Within DFT-r2SCAN, Ga₂NAs (space group P3m1) (ε_biax = +2.4% in the (0001) plane, all other strains zero) is found to have a mean distance to the nearest neighbour of 2.135 Å, a shortest distance from As to its first shell of neighbours of 2.353 Å and a longest distance from As to its first shell of neighbours of 2.492 Å.
Within DFT-PBE, Hg2AsBr (space group P3m1) (on the lattice of Hg2AsCl) is found to have a mean distance to the nearest neighbour of 2.675 Å and a mean distance from the Br site to its 4 nearest neighbours of 3.023 Å.
Within DFT-PBEsol, La2Cu2I (space group P-6m2) (on the lattice of La2Ni2I) is found to have a mean distance to the nearest neighbour of 2.824 Å and a mean distance from the Cu site to its 3 nearest neighbours of 2.345 Å.
Within DFT-PBEsol, Al3S4 (space group Fd-3m) (+2.25% shear strain between [001] and [110]) is found to have a mean distance to the nearest neighbour of 2.329 Å, a shortest distance from Al to its first shell of neighbours of 2.289 Å and a longest distance from Al to its first shell of neighbours of 2.434 Å.
Within PBE+D3(BJ), trigonal Se (space group P3221) (-1.6% biaxial strain in the (10-10) plane) (remark: doubtful: the result may have an error that comes from the set-up or the analysis) is found to have a mean distance to the nearest neighbour of 2.437 Å.
SnSeS (space group P3̄m1) (constrained to the MoSeS lattice) was studied in PBE+D3(BJ), where its mean distance to the nearest neighbour equals 2.661 Å and its mean distance from the Sn site to its 6 nearest neighbours equals 2.678 Å.
Within DFT (LDA), a 2D form of CuGaAsCl (constrained to the CuScAsCl lattice) is found to have a mean distance to the nearest neighbour of 2.351 Å, a height between the outermost atoms of 3.722 Å and a mean distance from the Ga site to its 7 nearest neighbours of 2.610 Å.
NaSr₂SiI (space group P4mm) ([001] axis strained by +2%, remaining dimensions unchanged) was studied in DFT-PBEsol, where its mean distance to the nearest neighbour equals 3.036 Å, its shortest distance from Sr to its first shell of neighbours equals 3.061 Å and its longest distance from Sr to its first shell of neighbours equals 3.411 Å.
Within DFT-PBE, Na₂SeO (space group P31m) (constrained to the Na₂SO lattice) is found to have a mean distance to the nearest neighbour of 2.094 Å and a mean distance from the Se site to its first shell of neighbours of 1.874 Å.
HfTi₃O₈ (space group P2/m) (ε_biax = -1.5% in the (001) plane, all other strains zero) was studied in DFT-PBEsol, where its mean distance to the nearest neighbour equals 1.950 Å, its shortest distance from Hf to its first shell of neighbours equals 2.022 Å and its longest distance from Hf to its first shell of neighbours equals 2.063 Å.
Within PBE+D3(BJ), Sb3B5N8 (space group P3m1) (on the lattice of Al3B5N8) is found to have a mean distance to the nearest neighbour of 1.727 Å and a mean distance from the Sb site to its first shell of neighbours of 2.134 Å.
In₂NP (space group P3m1) (+1.5% shear deformation between [112̄0] and [0001]) was studied in DFT-PBEsol, where its mean distance to the nearest neighbour equals 2.265 Å, its shortest distance from In to its first shell of neighbours equals 2.164 Å and its longest distance from In to its first shell of neighbours equals 2.550 Å.
CaMnIrP₂ (space group I4̄m2) (constrained to the CaMnCoP₂ lattice) was studied in DFT-PBEsol, where its mean distance to the nearest neighbour equals 2.399 Å and its mean distance from the Ir site to its 4 nearest neighbours equals 2.260 Å.
Within DFT-PBEsol, GaAl₃P₂As₂ (space group Pm) ([001] axis strained by +2.4%, remaining dimensions unchanged) is found to have a mean distance to the nearest neighbour of 2.412 Å, a shortest distance from P to its first shell of neighbours of 2.400 Å and a longest distance from P to its first shell of neighbours of 2.410 Å.
Within DFT-PBEsol, Zr4S5Se3 (space group Cm) (on the lattice of Sn4S5Se3) is found to have a mean distance to the nearest neighbour of 2.588 Å and a mean distance from the Zr site to its 6 nearest neighbours of 2.608 Å.
zinc blende ZnS (ε_biax = +2.4% in the (001) plane, all other strains zero) was studied in DFT-PBE, where its mean distance to the nearest neighbour equals 2.396 Å, its shortest distance from Zn to its first shell of neighbours equals 2.396 Å and its longest distance from Zn to its first shell of neighbours equals 2.396 Å.